Simulation summary

We ran LDA on a perovskite SrZrO3 supercell of 8 formula units with 2 Sr replaced by Y and another 1 Sr removed (unstressed, most stable arrangement identified, Pm space group, pseudo-cubic notation with a ≤ b ≤ c) (remark: the same calculation in PBEsol on the r2SCAN+rVV10 structure missed its lab check) and found that its high-frequency dielectric constant along a is 4.61, its optical dielectric constant along the b axis is 4.65 and its high-frequency dielectric constant along c is 4.75.

We ran PBEsol on r2SCAN+rVV10 geometries on perovskite SrZrO3:Zn,La (1 Zn_Zr + 2 La_Sr per 8 f.u.) (most stable configuration found, fully relaxed, P1 symmetry, pseudocubic a ≤ b ≤ c) (remark: this method missed its lab check) and found that its high-frequency dielectric constant along a is 4.72, its optical dielectric constant along the b axis is 4.78 and its high-frequency dielectric constant along c is 4.76.

When perovskite SrHfO3 with 1 Zn for Sr in 8 formula units (stress-free, space group Pm, pseudocubic axes a ≤ b ≤ c) is calculated with PBEsol (remark: the same calculation in PBEsol on the r2SCAN+rVV10 structure missed its lab check), the high-frequency dielectric constant along a is 4.52, the optical dielectric constant along the b axis is 4.44 and the high-frequency dielectric constant along c is 4.42.

When a (001) superlattice of perovskite SrTiO3 and SrHfO3 (3 and 1 cation planes in turn, stress-free, space group Pc, pseudocubic axes a ≤ b) is calculated with LDA (remark: the same calculation in PBEsol on the r2SCAN+rVV10 structure missed its lab check), the high-frequency dielectric constant along a is 5.71, the optical dielectric constant along the b axis is 5.71 and the high-frequency dielectric constant along c is 5.74.

When a (001) superlattice of perovskite SrTiO3 and LaScO3 (1 and 1 cation planes in turn, stress-free, space group Pc, pseudocubic axes a ≤ b) is calculated with LDA (remark: the same calculation in PBEsol on the r2SCAN+rVV10 structure missed its lab check), the high-frequency dielectric constant along a is 5.45, the optical dielectric constant along the b axis is 5.45 and the high-frequency dielectric constant along c is 5.44.